First-principles data

amorphous HfO2 with 6.7 OH per nm², reaction [C7H7N]H* + Hf(NMe2)4 → [C7H7N]Hf(NMe2)3* + HNMe2 (Hf(NMe2)4 = tetrakis(dimethylamido)hafnium) at a full inhibitor layer of p-toluidine (bound by toluidine + OH* → C7H8N* + H2O; 4.2 per nm²), 1.19 nm² cell by r²SCAN+rVV10 (remark: not checked against measurements; from a constrained structure, not a true saddle; one patch of a glass that a learned potential made) -> transition-state energy relative to the separated reactants 3.85 eV, energy barrier with respect to the adsorbed state 4.52 eV